## Ba3Ca2Sr5Zn2 (space group Imm2)
r2SCAN results
density: 3.136 g/cm3
nearest-neighbor distance averaged over all atoms: 3.776 Å
a: 5.809 Å
b lattice parameter: 5.815 Å
lattice parameter c: 33.27 Å
mean bond length at the Ba site for 5-fold coordination: 3.738 Å

## Al5N3As2 (space group C2)
HSE06 results
density: 3.808 g/cm3
nearest-neighbor distance averaged over all atoms: 2.017 Å
a: 10.68 Å
b lattice parameter: 4.864 Å
lattice parameter c: 7.629 Å
angle β between the conventional lattice vectors a and c: 134.0 °